Formula & Symmetry & Method & Wavelength of the dip in R(λ) [nm] & Reflectance at the local minimum of the reflection spectrum [%] \\
\hline
Ir5Ti4Mg & P4/mmm & r2SCAN meta-GGA & 480 & 51 \\
InPt8Ca3 & R3m & r2SCAN meta-GGA & 440 & 53 \\
Zn2Au2Mg2Ca & R-3m & r2SCAN meta-GGA & 460 & 47 \\
Cu2NiTi & F-43m & r2SCAN meta-GGA & 410 & 49 \\
Ca2Au7Al12 & P-3 & r2SCAN meta-GGA & 520 & 55 \\
CuSrOSe & P63mc & r2SCAN meta-GGA & 520 & 5 \\
Y2InAlC & P4/mmm & r2SCAN meta-GGA & 520 & 53 \\
Au4Sc2YSi4 & Immm & r2SCAN meta-GGA & 450 & 47 \\
Ga3IrSc & Pm-3m & r2SCAN meta-GGA & 410 & 44 \\
Ta2AgO6 & P4/mmm & r2SCAN meta-GGA & 690 & 10 \\
Mg3La2Ba & P4/mmm & r2SCAN meta-GGA & 600 & 54 \\
CuPdSr & P-6m2 & r2SCAN meta-GGA & 740 & 42 \\
YTi2Ir3 & P4/mmm & r2SCAN meta-GGA & 440 & 48 \\
Cu2La2Sr & P4/mbm & r2SCAN meta-GGA & 390 & 35 \\
Ga2Ag3Mg2 & C2/m & r2SCAN meta-GGA & 650 & 60 \\
Heusler AlVNi2 & - & r2SCAN meta-GGA & 700 & 40 \\
Au3MgBa2Ge4 & P-4m2 & r2SCAN meta-GGA & 510 & 40 \\
Ti6Ir5Cu & Cmmm & r2SCAN meta-GGA & 470 & 48 \\
Ta2MnCo9 & P4/mmm & r2SCAN meta-GGA & 720 & 57 \\
LaPdGa2Al & I-4m2 & r2SCAN meta-GGA & 560 & 49 \\
AgCuSc & P4/mmm & r2SCAN meta-GGA & 700 & 45 \\
Sc8P3Te3S & R-3m & r2SCAN meta-GGA & 480 & 31 \\
Zr3Co2B2N3 & I4/mmm & r2SCAN meta-GGA & 600 & 40 \\
La2AlSb4 & P-4m2 & r2SCAN+rVV10 & 690 & 37 \\
Mg2SbN & R-3m & r2SCAN meta-GGA & 670 & 40 \\
Zn2Pd2CaSr & P-3m1 & r2SCAN meta-GGA & 740 & 54 \\
IrCoHf2 & P4/mmm & r2SCAN meta-GGA & 460 & 41 \\
Al20Cr2La & Fd-3m & r2SCAN meta-GGA & 440 & 63 \\
Sr5Ge2Si & I4/mcm & r2SCAN meta-GGA & 720 & 36 \\
La2MgNi2 & Immm & r2SCAN meta-GGA & 560 & 55 \\
Zn11ScGe & C2/m & r2SCAN meta-GGA & 720 & 67 \\
IrRh3Sr2Ge4 & P-4m2 & r2SCAN meta-GGA & 530 & 41 \\